Calculated properties

DFT (r2SCAN) gives a neutral Sc(Zr) center in ScZr4 (C2/m) (30-atom cell, Sc-rich) a formation energy E_f of 0.02 eV.
MACE-MPA-0 (machine-learned potential) predicts that a neutral V(Ga) center (site 5 of 5) in Ga5AlN6 (Pm) (24-atom cell, from the pure elements) has a formation energy E_f of 7.04 eV.
PET-MAD-S 1.6 (machine-learned potential) gives a neutral V(N) center in Zr4InN (P2/m) (24-atom cell, from the pure elements) a formation energy E_f of 4.32 eV.
SevenNet-0 (machine-learned potential) predicts that a neutral V(Fe) center in FePt4Ni3 (I4/mmm) (32-atom cell, from the pure elements) has a formation energy E_f of 0.74 eV.